Simulation summary

Formula & Symmetry & Case & Method & Remark & Result \\
\hline
hydroxylated anatase TiO$_{2}$(001) surface with a terminal OH density of 4.7 nm⁻² & - & reaction O-H* + Si2Cl6 → O-Si(SiCl3)Cl2* + HCl (first ligand exchange; SiCl3 = trichlorosilyl), 1.28 nm² supercell & RPBE//r2SCAN+rVV10 & r2SCAN+rVV10 missed its lab check on barriers; other bonds change too; the path ends above the lowest product, and the step's own rise may be far lower; the saddle may be that of another motion & E$_{a}$,overall incl. desorption (largest energy increase from any state to a later one) 1.19 eV \\
wurtzite InN & P63mc & Ta on In's site, charge +2 & HSE & from a small supercell, whose images affect the defect strongly & separation between the tantalum atom and each of its 4 nearest nitrogen atoms 1.97 Å; longitudinal force constant Φ$_{L}$(Ta–N) for the 4 N atoms nearest to Ta 15.7 eV/Å² \\
amorphous oxide with a metal composition of In:Ga:Zn = 3:2:1 & - & O atom (bonded to 3 In and 1 Ga; 3.17 Å from the defect) at an O vacancy (charge +2; the missing O was bonded to 1 In, 1 Ga and 2 Zn; nearest metals In at 2.2 Å, Zn at 2.3 Å, Ga at 2.5 Å, Zn at 2.6 Å and In at 3.6 Å) & HSE06 on r2SCAN geometries & such values missed their lab check; a learned potential made the glass; includes a lasting rearrangement of the glass & electric quadrupole coupling constant C_Q of the O-17 nucleus 3.14 MHz \\
Pd adatom at a close-packed Al(100) step & - & - & r2SCAN+rVV10 & this method missed its lab check on barriers & activation energy for adatom hopping on the upper terrace 1.156 eV; E$_{d}$ for hopping along the lower side of the step edge 0.639 eV; step-edge crossing barrier for a downward hop, referenced to the adatom at the upper edge 1.375 eV; Ehrlich-Schwoebel (ES) barrier, hopping mechanism, as descent saddle minus terrace saddle 0.246 eV; step-edge exchange barrier for downward transport, referenced to the adatom at the upper edge 0.383 eV; Schwoebel barrier for exchange at the step edge (descent saddle less terrace saddle) -0.746 eV \\
reaction Al(CH3)3* → Al(CH3)2* + CH3* on Al-terminated θ-CuAl2(001) precovered with 1.1 iPr-amd per nm² & - & 1.83 nm² cell, iPr-amd: N,N'-diisopropylacetamidinate & r2SCAN+rVV10//rev-vdW-DF2 & the same calculation in rev-vdW-DF2 missed its lab check on clean surfaces' barriers & E$_{TS}$ − E$_{IS}$, with the adsorbed reactant as initial state 0.34 eV; E$_{TS}$ − E(separately adsorbed products) 0.35 eV; E$_{TS}$ − E(gas-phase reactant) -0.81 eV \\
reaction 6 AlH3(N(CH3)3)(g) + PtF6(g) → Pt(s) + 6 AlF(g) + 6 N(CH3)3(g) + 9 H2(g) & - & - & ωB97M-V with measured sublimation enthalpies & this method missed its lab check & Δ$_{r}$H(298 K) -10.41 eV \\
SiMe3Cl adsorbed on hydroxylated monoclinic ZrO2(001), with 7.5 bridging OH per nm² & - & coverage 0.93 per nm², reacted: split into SiC3H9 (on O) and Cl (on Zr), 1 Si-Cl bond opened & RPBE-D3//r2SCAN+rVV10 & not checked against measurements; other products may be lower & reactive adsorption energy from the gas (negative if exothermic) -0.88 eV \\
reaction Ni(CH2CHCH2)2* → Ni(CH2CHCH2)* + CH2CHCH2* on Ni-terminated δ-Ni2Si(100) (axes b < a < c) precovered with 13.4 Si per nm² & - & supercell area of 1.05 nm² & r2SCAN+rVV10//rev-vdW-DF2 & the same calculation in rev-vdW-DF2 missed its lab check on clean surfaces' barriers; the surface itself rearranges; the clean surface was searched harder than the layer; it binds differently on the clean surface & ΔE$_{a}$,app (covered − clean), with gas-phase reference states 0.01 eV \\
amorphous indium-zinc oxide (1:1 In:Zn) & - & In atom (bonded to 5 O; to 6 O without the defect; 2.46 Å from the defect) at an O vacancy (charge 0; the missing O was bonded to 4 In; nearest metals In at 1.4 Å, In at 2.0 Å, In at 2.4 Å, In at 2.5 Å and Zn at 3.3 Å) & r²SCAN & not checked against measurements; a learned potential made the glass; with the core hole its sign may differ & initial-state In 1s core-level binding energy shift relative to the In average in the defect-free film 0.59 eV; initial-state chemical shift of the In 1s XPS binding energy from the same atom's defect-free value 0.46 eV \\
CH$_{3}$CH(CH$_{3}$)OH adsorbed on the Mo(110) surface precovered with 4.5 × 10^14 N(CH$_{3}$)$_{2}$/cm² & - & supercell area of 1.12 nm² & rev-vdW-DF2 & - & net QTAIM charge on the adsorbate -0.01 e; change in surface work function after adsorption -0.36 eV; highest-frequency harmonic mode of the adsorbate 3655 cm^-1 \\
reaction TiCpCl* → TiCl* + (Cp)* on Si/Ti-terminated C54-TiSi2(131) (axes a < b < c) & - & - & r2SCAN+rVV10//rev-vdW-DF2 & this method puts whole depositions too far uphill & ΔE of reaction with adsorbates at infinite separation 0.96 eV \\
substitutional Mo on Co sites at the Σ11 (113)[1$\bar{1}$0] symmetric tilt grain boundary of fluorite-type CoSi$_{2}$ & - & substitutional at the most open Co site, one solute per 0.94 nm² & r²SCAN & not checked against measurements & segregation energy from its most stable form, off the lattice sites beside an empty Co site, in bulk CoSi2 (negative if bound) -1.75 eV \\